DFT results

compound	space group	system	method	remark	principal ²⁹Si hyperfine value (smallest in size) [MHz]	principal ²⁹Si hyperfine value (middle in size) [MHz]	principal ²⁹Si hyperfine value (largest in size) [MHz]
beta-silicon nitride	-	Mg–Si complex (Mg$_{Si}$–Si$_{N}$), charge -2, spin 1/2, on the N site with 3 Si at a mean 1.74 Å, about Cs symmetry, nucleus: Si with 2 Si at 2.21 Å and 1 Mg at 2.46 Å, part of the defect and with the most spin	HSE06	the isotropic part lacks core polarization	18.9	22.6	-195
4H-silicon carbide	-	As–F complex (As$_{Si}$–F$_{C}$), 4H polytype, charge +1, spin 1/2, on the hexagonal site of Si and the quasi-cubic site of C, about C1 symmetry, nucleus: Si with 4 C at 1.88 to 1.89 Å, 2.94 Å from the atom with the most spin	HSE06	the isotropic part lacks core polarization	-36.2	-37.4	-43.2
α-quartz silicon dioxide	P3$_2$21	Mg–Mg complex (Mg$_{Si}$–Mg$_{Si}$), charge -1, spin 1/2, about C1 symmetry, nucleus: Si with 4 O at 1.60 to 1.70 Å, 2.63 Å from the atom with the most spin	HSE06	the isotropic part lacks core polarization	7.94	9.83	10.4
HfSiO4	I41/amd	Y on Hf's site, charge 0, spin 1/2, about C1 symmetry, nucleus: Si with 4 O at 1.60 to 1.66 Å, 1.66 Å from the atom with the most spin	HSE06	the defect's images may have set the spin's place; the isotropic part lacks core polarization	21.9	24.0	24.9
silicon	-	In–Se complex (In$_{Si}$–Se$_{Si}$), charge 0, spin 1/2, about C3v symmetry, nucleus: Si with 4 Si at 2.35 to 2.36 Å, 3.86 Å from the atom with the most spin, mean of 3 alike	HSE06	probably depends on the cell's size; the isotropic part lacks core polarization	-12.7	-12.9	-14.9
zinc-blende SiGe	F-43m	Re on Si's site, an ordered alloy, charge 0, spin 1/2, about D2d symmetry, nucleus: Si with 4 Ge at 2.40 Å, 7.86 Å from the atom with the most spin, mean of 8 alike	HSE06	the isotropic part lacks core polarization	-0.86	-0.99	-1.35
sinoite (disilicon dinitride oxide)	-	F–P complex (F$_{O}$–P$_{Si}$), charge -1, spin 1/2, about C1 symmetry, nucleus: Si with 1 O at 1.63 Å and 3 N at 1.70 to 1.73 Å, 4.7 Å from the atom with the most spin	HSE06	this charge is never the stable one; the isotropic part lacks core polarization	-43.3	-43.4	-50.3
theta-aluminium oxide	C2/m	Mg–Si complex (Mg$_{Al}$–Si$_{Al}$), charge -1, spin 1/2, on the Al site with 4 O at a mean 1.77 Å and the Al site with 6 O at a mean 1.93 Å, about C1 symmetry, nucleus: Si with 4 O at 1.68 to 1.77 Å, part of the defect and with the most spin	HSE06	this charge is never the stable one; the isotropic part lacks core polarization	-629	-630	-739
zirconium orthosilicate	I4$_1$/amd	La–N complex (La$_{Zr}$–N$_{O}$), charge 0, spin 1, about Cs symmetry, nucleus: Si with 3 O at 1.58 to 1.60 Å and 1 N at 1.79 Å, 1.79 Å from the atom with the most spin	HSE06	the ground state is unsure; the isotropic part lacks core polarization	23.8	24.8	24.9